Calculated properties

CH3CH2CH2CH on the Ru/Si-terminated CsCl-type RuSi(110) surface
functional: RPBE//rev-vdW-DF2
remark: the same calculation in rev-vdW-DF2 missed its lab check
reaction energy of formation from gaseous CH4 and gaseous H2: 4.34 eV

NiO(acac)/Ni(111) adsorption system, acac: acetylacetonate
functional: RPBE//rev-vdW-DF2
remark: the same calculation in rev-vdW-DF2 missed its lab check
E_f (vs. Ni(s), CH4(g), H2O(g), H2(g)): 7.74 eV

Mo((CH3)3CN)2 adsorbed on Mo(110)
functional: optB88-vdW//rev-vdW-DF2
remark: the same calculation in rev-vdW-DF2 missed its lab check; a ligand is bound by another atom than usual
E_f (vs. Mo(s), CH4(g), NH3(g), H2(g)): 2.72 eV

atomic Si adsorbed on Si-terminated HfSi(210) (axes b < c < a)
functional: rev-vdW-DF2
remark: this method missed its lab check
reaction energy of formation from gaseous SiH4 and gaseous H2: -0.09 eV

AlH(dmap) adsorbed on Al/Ni-terminated NiAl(110), dmap: 1-dimethylamino-2-propoxide
functional: rev-vdW-DF2
remark: this method missed its lab check
formation energy relative to Al(s), CH4(g), H2O(g), NH3(g) and H2(g): 1.63 eV

SiH2I on Si-precovered (16.1 nm⁻²), Si-terminated CoSi2(111), 1.12 nm² surface supercell
functional: rev-vdW-DF2
remark: this method missed its lab check on clean surfaces
reaction energy to form it from the gases SiH4, HI and H2: -1.51 eV
shift in adsorption energy vs. the clean surface (positive if weaker): 0.29 eV

cyclo[C(CH2CH3)CH2CH2CHCH] adsorbed on Al/Ir-terminated IrAl(110)
functional: optB88-vdW//rev-vdW-DF2
remark: the same calculation in rev-vdW-DF2 missed its lab check
reaction energy of formation from gaseous CH4 and gaseous H2: 5.13 eV

near-interface O vacancy in SiO2/Si3N4, in a-Si3N4 0.4 Å from interface 2, at a site bound to 2 Si, Fermi energy at the a-Si3N4 valence-band edge, against the isolated O2 molecule
functional: HISS
remark: one site in one model; not checked against measurements
formation energy of the defect with charge q = +2: 4.09 eV
formation energy of the defect with charge q = +1: 5.73 eV
formation energy of the defect with charge q = 0: 6.31 eV

NH adsorbed on Si-terminated TaSi2(10-12)
functional: r2SCAN+rVV10//rev-vdW-DF2
remark: the same calculation in rev-vdW-DF2 missed its lab check; the surface itself rearranges
reaction energy of formation from gaseous NH3 and gaseous H2: -1.13 eV

COH/C54-TiSi2(111) (Si-terminated)
functional: rev-vdW-DF2
remark: this method missed its lab check
reaction energy to form it from the gases CH4, H2O and H2: 2.24 eV

CCHC* on Ru(10-15)
functional: r2SCAN+rVV10//rev-vdW-DF2
remark: the same calculation in rev-vdW-DF2 missed its lab check
reaction energy of formation from gaseous CH4 and gaseous H2: 3.36 eV

low-density a-InGaZnO4 (4.75 g/cm³) with interstitial Cl, site where it sits as a chloride ion in charge state -1, Cl bonded to two In atoms at 2.56 and 2.74 Å, EF at the CBM, relative to ½Cl2
functional: r2SCAN
remark: a learned potential made the glass; not checked against measurements; one site in one model
formation energy at charge -1: -1.89 eV

N_O in amorphous In-Ga-Zn-O (In:Ga:Zn = 2:2:1), O site with d(O–Ga) = 1.89 Å and d(O–In) = 2.08, 2.09 Å in the defect-free cell, εF at CBM, μ = ½E(N2) and ½E(O2)
functional: r2SCAN
remark: a learned potential made the glass; not checked against measurements, and a related check on crystals missed; one site in one model
formation energy at charge +1: 4.46 eV
formation energy at charge -1: 3.69 eV

interstitial H near the interface of monoclinic HfO2(001) on amorphous SiO2, 0.5 Å into the amorphous SiO2 from interface 1, bonded to 1 O at charge +1, bonded to 2 Hf at charge -1, Fermi level at the VBM of monoclinic HfO2, against H2 molecules
functional: r2SCAN
remark: one site in one model; not checked against measurements
formation energy of the defect with charge q = +1: -2.93 eV

surface-bound CH3NH on silicon-terminated NbSi2(10-12)
functional: r2SCAN+rVV10//rev-vdW-DF2
remark: the same calculation in rev-vdW-DF2 missed its lab check
reaction energy to form it from the gases CH4, NH3 and H2: -0.41 eV

AlH2* on Rh(111)
functional: RPBE//rev-vdW-DF2
remark: the same calculation in rev-vdW-DF2 missed its lab check; a bond is so stretched that an adsorbate may be little more than its pieces
E_f relative to Al(s) and H2(g): -1.46 eV

V_O defect in the interface region of a-Al2O3 on a-InGa3Zn2O8, d = 5.2 Å from interface 1 into a-Al2O3, local coordination 4 × Al, EF = EV (a-InGa3Zn2O8), μ ref. O2 molecule
functional: r2SCAN
remark: one site in one model; a lower structure may be missing; not checked against measurements
formation energy of the defect with charge q = +2: 1.23 eV

interstitial F in amorphous In-Ga-Zn-O with an In:Ga:Zn atomic ratio of 1:3:6, at a site where it rests at charge -1 as a fluoride ion, with F bonded to Zn at 2.06 Å, Ga at 2.17 Å, Zn at 2.19 Å, Zn at 2.37 Å, Fermi level at the conduction band minimum, against ½F2
functional: HSE06
remark: a learned potential made the glass; not checked against measurements; one site in one model
formation energy at charge -1: -2.92 eV

CNH* on Pt(111)
functional: optB88-vdW//rev-vdW-DF2
remark: the same calculation in rev-vdW-DF2 missed its lab check
reaction energy to form it from the gases CH4, NH3 and H2: 1.62 eV

surface-bound PF on aluminum-terminated RuAl(100)
functional: optB88-vdW//rev-vdW-DF2
remark: the same calculation in rev-vdW-DF2 missed its lab check; some starts fell apart, so it may be short-lived
reaction energy to form it from the gases HF, PH3 and H2: -1.17 eV

O-site N in amorphous In-Zn mixed oxide ([In]:[Zn] = 2:1), on a threefold O site with In neighbors at 2.09, 2.09 and 2.12 Å in the pristine host, Fermi energy at the conduction band edge, with respect to ½N2 and ½O2
functional: HSE06
remark: a learned potential made the glass; not checked against measurements, and a related check on crystals missed; one site in one model
formation energy at charge +1: 4.36 eV

surface-bound CH2CH on (001)-oriented, Mo/N-terminated beta-phase Mo2N
functional: optB88-vdW//rev-vdW-DF2
remark: the same calculation in rev-vdW-DF2 missed its lab check
reaction energy of formation from gaseous CH4 and gaseous H2: 1.37 eV

Ga vacancy near the interface of Al2O3 on GaN(0001), 1.6 Å into the GaN from interface 2, the N face, (000-1), of GaN against Al2O3, at a site bonded to 4 N, Fermi level at the VBM of GaN, against α-Ga
functional: HISS
remark: one site in one model; the defect moves or rebonds away from this site; a hybrid's energy for a metal is a doubtful reference; not checked against measurements
formation energy of the defect with charge q = +3: 2.86 eV
formation energy of the defect with charge q = +2: 4.16 eV
formation energy of the defect with charge q = +1: 6.56 eV

Ti(NH2)Cp adsorbed on N/Ti-terminated TiN(100)
functional: rev-vdW-DF2
remark: this method missed its lab check
E_f (vs. Ti(s), CH4(g), NH3(g), H2(g)): 3.18 eV